Computed values

When A15 niobium-germanium is calculated with DFT-r2SCAN, the L* value is 80, the CIELAB a* (+ red, − green) is 0.00, the yellowness (b*) is 2 and the chroma C* is 2.